DFT results

Calculations on the reaction PhCOOH → C7H5O2* + H* (by O-H scission, opening one of the surface's Si-O bonds; PhCOOH = benzoic acid) on methylated amorphous SiO2 with 2.8 Si-CH3/nm² and 1.4 OH/nm² (model of SiOCH) (at a gas pressure of 10 Pa, in a 1.45 nm² simulation cell) with transition-state theory on rev-vdW-DF2//r2SCAN+rVV10 (remark: this method missed its lab check on sticking probabilities; one patch of a glass that a learned potential made; the slab may have a lower form; with estimated vibrations) yield a log10 k_fwd (k_fwd in s⁻¹, adsorbed reactant) at 250 °C of -2.9.